Computed values

Within LDA on r2SCAN+rVV10 geometries, an isolated slab of 6 cation layers cleaved from bulk rutile SnO₂ (P42/mnm) along the (110) plane (bare 2×1 supercell of 43 Å² with 2 In substituting for Sn and 1 O vacancy, dopants in cation layer 2 from the surface) (remark: not checked against measurements) is found to have a solution energy (taking up bixbyite In2O3 and giving off rutile SnO2) of 1.050 eV per In and a change in the vacuum level difference across the slab relative to the undoped slab (surface closer to the dopants minus surface farther away) of -0.02 eV.
a free-standing (0001) film of 7 cation layers cut from wurtzite (P63mc) ZnO (2×2 cell, with 2 × (OH⁻ added on the positive face and H⁺ added on the negative face), doped with 1 In for Zn and 1 N for O per 36 Å² cell, dopants in the middle layers) was studied in r2SCAN+rVV10 (remark: not checked against measurements), where its solution energy (taking up bixbyite In2O3 and NH3 and giving off wurtzite ZnO and H2O) equals 2.365 eV per In.